First-principles data

[DFT (PBEsol)] iridium (space group Fm-3m), random substitution of iridium by iodine, c = 2.9/100 per lattice site: shortest distance from I to the nearest I = 3.07 Å, shortest distance from I to the nearest Ir = 2.60 Å, shortest distance from Ir to the nearest Ir = 2.62 Å
[ωB97M-V/SMD//B3LYP-D4] first transition state in the aqueous cleavage of the Si-N bond of Si(NH2)F2-NHSiH3 (a cluster model of silicon nitride) by HO2⁻ (keeping its O-O bond), 3 further explicit waters, etchant at 1 mol/L, associative path; at this point: Si-O forms: Si-N Wiberg bond order (bond to the leaving group) = 0.79, intrinsic atomic orbital charge on the central Si = 1.93 e, intrinsic atomic orbital charge on the leaving N = -1.21 e, Si-O Wiberg bond order (forming bond) = 0.07
[r2SCAN meta-GGA] indium zinc oxide (amorphous, 5 In per 1 Zn), Zn atom (bonded to 4 O; 3.07 Å from the defect) at interstitial H (charge -1; as H on metal; nearest metals Zn at 1.7 Å, In at 2.2 Å, In at 2.4 Å, Zn at 3.1 Å and In at 3.1 Å) (remark: not checked against measurements; a learned potential made the glass; usually not the lowest form at this charge; includes a lasting rearrangement of the glass; without the cell's charged background, about 0.2 eV higher per unit of positive charge; with the core hole its sign may differ): initial-state Zn 1s binding-energy shift (relative to its element's mean in the defect-free film) = -0.38 eV, initial-state Zn 1s binding-energy shift (relative to the same atom without the defect) = -0.04 eV
[DFT (PBEsol)] Ta (space group Im-3m), randomly placed Ge atoms on Ta sites, 3.0 per 100 lattice sites: density of states at the Fermi level = 1.2 states/(eV atom)
[DD-PBE0] interstitial N2 in a-InGaZnO with In:Ga:Zn = 3:1:1, average over sites adjacent to voids (remark: a learned potential made the glass; not checked against measurements; a lower hop is often missed; one hop doesn't show how mobile it is): lowest single-hop barrier (charge 0, N2 moves to another place) = 2.27 eV
[optB88-vdW//rev-vdW-DF2] the reaction TiF2* + H* → TiF* + HF* on Si/Ti-terminated C54-TiSi2(131) (axes a < b < c) (remark: this method puts whole depositions too far uphill): reaction energy (each species adsorbed separately) = 2.44 eV
[harmonic transition-state theory on r2SCAN+rVV10//rev-vdW-DF2] reaction Al(N(CH3)2)Cl2* → AlCl2* + N(CH3)2* on Al/Cu-terminated η2-CuAl(001) (axes b < c < a) (remark: the same calculation in rev-vdW-DF2 missed its lab check on barriers): log10 of the forward rate constant in s⁻¹ (200 °C) = -0.3, log10 of the forward rate constant in s⁻¹ (300 °C) = 2.2, log10 of the forward rate constant in s⁻¹ (400 °C) = 3.9, log10 of the backward rate constant in s⁻¹ (300 °C, per site at unit coverages) = 9.1, log10 of the reaction probability per collision from the gas (300 °C) = 0.0
[RPBE//rev-vdW-DF2] the reaction Ni(iPr-amd)2(g) + 5 Al(CH3CH(CH2)CH3)3(g) → NiAl3(s) + 2 Al(CH3CH(CH2)CH3)2(iPr-amd)(g) + 11 CH3C(CH2)CH3(g) + 11/2 H2(g), iPr-amd: N,N'-diisopropylacetamidinate (remark: this method missed its lab check, putting depositions too far uphill): electronic reaction energy = -0.31 eV, reaction free energy with each gas at 1 bar (200 °C) = -10.47 eV, reaction free energy with each gas at 1 bar (300 °C) = -12.26 eV, reaction free energy with each gas at 1 bar (400 °C) = -14.05 eV
[r2SCAN+rVV10] SrTiO3(001) (tetragonal, SrO-terminated), starting from the bare surface, with 0.8 O per square nanometre exchanged for 2 F apiece, simulation cell with a 1.21 nm² cross-section parallel to the surface (remark: from a provisional projection): mean F-Sr ICOHP (added F bonded to 2 Sr) = -1.22 eV, mean F-Sr bond order ICOBI (added F bonded to 2 Sr) = 0.14
[DD-PBE0 on HSE06 geometries] wurtzite GaN (space group P63mc), Li on Ga's site next to Si on Ga's site, charge +1, spin 1, about C1 symmetry, nucleus: Ga with 4 N at 1.93 to 1.95 Å, 1.95 Å from the atom with the most spin (remark: the isotropic part lacks core polarization): isotropic ⁶⁹Ga hyperfine coupling a = -47.8 MHz, axial ⁶⁹Ga hyperfine coupling b (A∥ = a + 2b) = -0.77 MHz
[TASK] As vacancy near the Al2O3/In0.5Ga0.5As(001) interface with As termination, 1.1 Å into the In0.5Ga0.5As from interface 1, the upper As-terminated (001) face of In0.5Ga0.5As against Al2O3, at a site bonded to 1 Al + 1 Ga + 1 In (remark: one site in one model; not converged with the cell's size; the same calculation in HSE06 missed its lab check): effective correlation energy U (charge +2) = -0.85 eV
[PBEsol ΔSCF on HSE06 geometries] GeO2/Ge(001), Ge atom (bonded to 3 Ge at 2.53 to 2.62 Å; 0.0 Å from the defect's centre; 1.1 Å into the Ge from the interface) at a Ge dangling bond (backed by three Ge) (charge -1; 1.1 Å into the Ge from the interface) in a stack (remark: atoms' shifts narrowly missed their lab check; one small model of the interface): core-level Ge 2p binding-energy shift (relative to the mean line inside the Ge without the defect) = -0.77 eV, initial-state part of the Ge 2p shift (relative to the mean line inside the Ge without the defect) = -0.76 eV, final-state (screening) part of the Ge 2p shift (relative to the mean line inside the Ge without the defect) = -0.01 eV
[ωB97X-D3(BJ)] gas-phase ligand exchange between SiH(CH3)3 and SiCl(CH3)3 to form SiHCl(CH3)2 and Si(CH3)4: transition-state entropy at 298 K and 1 bar (relative to the separated reactants, singlet path, step 2 of 2) = -168.1 J/(mol K), zero-point contribution to the transition-state enthalpy (relative to the separated reactants, singlet path, step 2 of 2) = 2.3 kJ/mol
[BEEF-vdW on rescaled rev-vdW-DF2 geometries] outward diffusion of F at the stepped Mo(321) surface, the most weakly bound atom of an adsorbed layer of 10.8 F atoms/nm² (6 per cell), with the others left on the surface, from its most stable site 2.15 to 4.3 Å deep to that up to 2.15 Å deep (remark: not checked against measurements): overall barrier (without zero-point energy) = 0.27 eV
[rev-vdW-DF2] reaction Ru(cymene)(chd)(g) + 5/2 (CH3)3CNH2(g) → Ru(s) + 47/4 C2H4(g) + 5/2 HCN(g), chd: 1,3-cyclohexadiene, cymene: p-cymene (remark: this method missed its lab check, putting depositions too far uphill): electronic reaction energy = 13.32 eV, reaction free energy with each gas at 1 bar (200 °C) = 3.55 eV, reaction free energy with each gas at 1 bar (300 °C) = 1.75 eV, reaction free energy with each gas at 1 bar (400 °C) = -0.03 eV
[DD-r2SCAN] wurtzite aluminum nitride (space group P63mc), (Li_Al–Li_Al) defect complex, global-minimum configuration found for each charge state (remark: the pair may not be bound; not checked against measurements): relaxation volume (charge -2, Fermi level at the valence band top) = 7.7 Å³, relaxation volume (charge -2, Fermi level at the conduction band bottom) = -6.3 Å³, slope of the formation energy with tensile biaxial strain in the (001) plane (charge -2, Fermi level at the valence band top) = -417 meV/%, slope of the formation energy with tensile strain under uniaxial stress along [100] (charge -2, Fermi level at the valence band top, minimum over orientations) = -170 meV/%, slope of the formation energy with tensile strain under uniaxial stress along [100] (charge -2, Fermi level at the valence band top, maximum over orientations) = -138 meV/%
[rev-vdW-DF2] gaseous MoSn(tBu)2(C5H5)(Me)(CO)3, from the crystal with space group C2/c, 4 formula units per primitive cell: dipole moment = 4.16 D, mean Mo-C bond length = 2.215 Å, mean Sn-C bond length = 2.227 Å, mean Mo-Sn bond length = 2.920 Å
[HSEsol] 4H-silicon carbide, (Mg_Si–F_i) defect complex, global-minimum configuration found for each charge state (remark: the spin is unsure; not checked against measurements): relaxation volume (charge +1, Fermi level at the valence band top) = 14.7 Å³, relaxation volume (charge +1, Fermi level at the conduction band bottom) = 15.1 Å³, slope of the formation energy with tensile biaxial strain in the (001) plane (charge +1, Fermi level at the valence band top) = -324 meV/%, slope of the formation energy with tensile strain under uniaxial stress along [100] (charge +1, Fermi level at the valence band top, minimum over orientations) = -131 meV/%, slope of the formation energy with tensile strain under uniaxial stress along [100] (charge +1, Fermi level at the valence band top, maximum over orientations) = -125 meV/%
[binary-encounter-Bethe (BEB) theory on G0W0 levels//ωB97X-D3(BJ)] gaseous MoCp2H2, name: bis(cyclopentadienyl)dihydridomolybdenum (remark: not checked against measurements): peak total electron-impact ionization cross section = 32.6 Å², electron energy at the peak of the ionization cross section = 68 eV
[r2SCAN+rVV10] wurtzite ZnS containing 4.17 at.% magnesium relative to total cations, fully relaxed, single Zn46Mg2S48 SQS, single domain (remark: not checked against measurements): piezoelectric constant e33 = 0.23 C/m², piezoelectric constant e31 = -0.18 C/m², piezoelectric constant e15 = -0.14 C/m², piezoelectric constant e31,f of a clamped film = -0.25 C/m²
[PBEsol ΔSCF on r2SCAN geometries] monoclinic HfO2(010) sandwiched between W(110) electrodes with 5.6 additional O atoms/nm², O atom (bonded to 1 W at 2.10 Å and 2 Hf at 2.13 to 2.17 Å; 2.5 Å from the defect's centre; 2.2 Å into the monoclinic HfO2(010) from the electrode's outer plane) at an O vacancy (3.9 Å into the monoclinic HfO2(010) from the electrode's outer plane) in a stack (remark: atoms' shifts narrowly missed their lab check; one small model of the interface; includes a wider rearrangement of the stack; the shift's zero is unsure by a few tenths of an eV): core-level O 1s binding-energy shift (relative to the mean line 3 to 5.5 Å from the metal in the monoclinic HfO2(010) without the defect) = -0.90 eV, initial-state part of the O 1s shift (relative to the mean line 3 to 5.5 Å from the metal in the monoclinic HfO2(010) without the defect) = -0.29 eV, final-state (screening) part of the O 1s shift (relative to the mean line 3 to 5.5 Å from the metal in the monoclinic HfO2(010) without the defect) = -0.61 eV
[r2SCAN+rVV10] H2 adsorbed on aminated monoclinic HfO2(001), with 3.8 bridging NH2 and 3.8 bridging OH per nm², coverage 0.95 per nm², intact (remark: the surface is metastable, as it has a lower form): shortest nonbonded distance from adsorbate H to surface Hf = 2.85 Å, largest change in H-H bond length on adsorption = 0.008 Å
[B3LYP-D4/C-PCM] first transition state in the aqueous cleavage of the Mo-N bond of MoO2(OH)-NHMoO2OH (a cluster model of the oxidised surface of a nitride of Mo) by F⁻, 3 further explicit waters, etchant at 1 mol/L, a path on which the metal first binds the new group; at this point: Mo-F forms and H transfer: Mo-N distance (bond to the leaving group) = 2.066 Å, magnitude of the imaginary frequency = 99 cm-1, Mo-F distance (forming bond) = 2.577 Å, angle between the forming bond and the bond to the leaving group = 70 degrees
[rev-vdW-DF2] RuCl2(CO)3(a) → RuCl2(CO)2(a) + CO(a) on Al-terminated RuAl(100) with 5.6 adsorbed CH3 per nm², 1.07 nm² of surface per periodic cell (remark: the layer rearranges into a higher form than its reference, and a lower one may exist): Ru-C distance in the transition state (breaking bond) = 2.61 Å, magnitude of the transition state's imaginary frequency (rigid slab) = 128 cm-1, net Bader charge on the adsorbate in the transition state = -1.59 e, zero-point correction to the forward barrier = -0.04 eV
[CCSD(T)//ωB97X-D3(BJ)] the gas-phase dissociative ionization e⁻ + FeI2(CO)2 → FeI(CO)2⁺ + I + 2 e⁻ (remark: not checked against measurements; a ground state's spin is unsure): thermochemical threshold energy at 0 K = 9.84 eV
[LDA on r2SCAN+rVV10 geometries] shorted metal-ferroelectric-metal structure of Pca2_1 Hf0.5Zr0.5O2(001) with W(110) as top and bottom electrodes, 8 cation layers thick, ordered cation sublattice, bcc W matched to the film's in-plane cell, single-domain model with abrupt interfaces, polarization taken relative to cubic fluorite, Ru-substituted first electrode plane at the top interface (remark: not checked against measurements; an electrode reconstructed; such voltages were far off in lab checks, mostly with the wrong sign): built-in voltage (top electron barrier minus bottom, at zero displacement field) = 0.35 V
[HSE06 hybrid DFT] Ge substituting for Si near the interface of SiO2 on Si3N4, 0.9 Å from interface 2 in a-SiO2, coordinated by 1 N and 3 O (remark: one site in one model; this method missed its lab check): isotropic Ge-73 hyperfine coupling of the atom with the most spin (charge state -1) = -796.1 MHz
[r2SCAN meta-GGA] amorphous In-Ga-Zn-O (In:Ga:Zn = 1:3:2), Ga atom (bonded to 4 O; 3.22 Å from the defect) at interstitial H (charge +1; as a hydroxyl; nearest metals Zn at 2.3 Å, In at 2.6 Å, Ga at 2.8 Å, Zn at 2.9 Å and Ga at 2.9 Å) (remark: not checked against measurements; a learned potential made the glass; includes a lasting rearrangement of the glass; without the cell's charged background, about 0.2 eV higher per unit of positive charge; with the core hole its sign may differ): initial-state Ga 1s binding-energy shift (relative to its element's mean in the defect-free film) = 0.04 eV, initial-state Ga 1s binding-energy shift (relative to the same atom without the defect) = -0.07 eV
[RPBE on r2SCAN geometries] iridium oxide (space group P42/mnm), vacancy-assisted Pt migration, substitutional on the Ir site, paired with V_Ir (remark: the same calculation in r2SCAN missed its lab check; a structure wasn't relaxed in its final electronic state): activation energy of diffusion at a fixed vacancy concentration = 4.00 eV
[RPBE//r2SCAN+rVV10] diamond(100)-(2×1), with one H on each dimer atom, after adsorbing 7.9 O per nm², removal of one surface atom as CO(g), 1.01 nm² cell (remark: not checked against measurements; an upper bound): removal energy (at the easiest site found, with any ligands taken from the surface) = 3.57 eV
[RPBE//r2SCAN+rVV10] adsorbate-free rutile-type TiO2(110), reaction Ti* + SiBr4(g) → [1 Si in Ti's place]* + TiBr4(g) at a top Ti atom (originally bonded to 5 O), simulation cell with a 1.15 nm² cross-section parallel to the surface (remark: not checked against measurements; sensitive to the slab's thickness): reaction energy of the conversion = -0.57 eV
[HSE06 hybrid DFT] hafnon (hafnium silicate), (Al_Si–H_i) defect complex, charge -1, spin 1/2, about C1 symmetry, nucleus: H with 4 O at 1.90 to 2.13 Å, 1 Al at 1.93 Å and 1 Si at 1.95 Å, part of the defect and with the most spin (remark: this charge is never the stable one): principal ¹H hyperfine value (smallest in size) = 1212 MHz, principal ¹H hyperfine value (middle in size) = 1229 MHz, principal ¹H hyperfine value (largest in size) = 1232 MHz